| compound | space group | system | method | remark | result |
|---|---|---|---|---|---|
| orthorhombic V3C(010) | Cmcm | - | r²SCAN | - | work function 4.28 eV |
| hexagonal niobium digermanide | P6222 | - | r²SCAN | - | volume 16.2 Å³/atom |
| Y15MnO16(O2)8 | Cm | (001) surface | r²SCAN | may be polar | surface energy 1.11 J/m2 |
| hexagonal NaSrP | P-62m | - | derived from HSE06, and from the study of doping limits (r2SCAN, against HSE06's band edges) | - | span between the two doping limits 2.28 eV |
| Y7WMo8F48 | R-3 | - | r2SCAN+U | - | computed band gap 4.15 eV |
| orthorhombic La3Rh4Ge4 | Immm | - | r²SCAN | - | shear modulus 44 GPa; Young's modulus 117 GPa |
| orthorhombic TiGaSi | Cmcm | - | r²SCAN | - | volume 14.9 Å³/atom |
| hexagonal Zr36Co | P-6m2 | spin polarisation off | r²SCAN | - | density 6.45 g/cm³; cohesive energy 5.61 eV/atom; states at Fermi level 0.826 per eV per atom |
| Li2Ba5W3O15 | P63mc | - | r²SCAN | - | computed least direct gap 2.50 eV |
| monoclinic cadmium tetraphosphide(100) | P21/c | - | r²SCAN | on (100), C next to Cd, H to Cd and P | barrier to splitting adsorbed CH4 in r2SCAN 2.07 eV; barrier to splitting gaseous CH4 in r2SCAN 1.952 eV; transition-state energy for splitting CH4 in r2SCAN 1.95 eV |
| tetragonal UIrGa5 | P4/mmm | - | PBEsol | - | formation energy -0.43 eV/atom |
| triclinic PtZn7Ge8As12P4 | P1 | - | r²SCAN | - | density 5.36 g/cm³; energy above competing phases 72 meV/atom; cohesive energy 3.18 eV/atom; states at Fermi level 0.24 per eV per atom |